DFT results

Q: What does DFT (r2SCAN) give for Ca1 S3 Y2 (C2/m)?
A: The width of the transparency window above the lowest plasmon is 1.42 eV, the width of the photon-energy range with indefinite permittivity is 0.00 eV, the CIELAB chroma C*ab is 82, the L* value is 78, the redness (a*) is 6 and the CIE b* is 82.

Task: estimate the DFT (r2SCAN) result for Ag17 Ba2 (R-3m).
Answer: width of the transparency window above the lowest plasmon 0.00 eV, width of the photon-energy range with indefinite permittivity 0.00 eV, CIELAB chroma C*ab 4, L* value 92, redness (a*) 0.00 and CIE b* 4